Calculated properties

We ran PET-OMat-S+D3(BJ) (machine-learned potential) on trigonal Bi4Sb2S3 (P-3m1, No. 164) (+0.75% equibiaxial strain in (0001)) (remark: without LO-TO splitting) and found that its highest-frequency Γ mode without LO–TO splitting is 206 1/cm.